* ThAgPO (P4/nmm), (100) surface, 9.9 Å film: optB86b-vdW DOS near EF (about ±0.2 eV) 0.115 states/eV per atom
* TiVO4 (Cmmm), (100) surface, 9.8 Å film: PBE DOS near EF (about ±0.2 eV) 0.332 states/eV per atom, spin polarization near EF 97.24 %, maximum site-projected spin moment 0.995 Bohr magnetons
* PtAu, (110) thin film, about 12 Å thick ({100} on the underlying cubic axes), with Hg for the outermost Au: PW91 (remark: doubtful) DOS near EF (about ±0.2 eV) 0.851 states/eV per atom
* Ni3In2Bi2 (C2/m, No. 12): r2SCAN DOS near EF (about ±0.2 eV) 0.494 states/eV per atom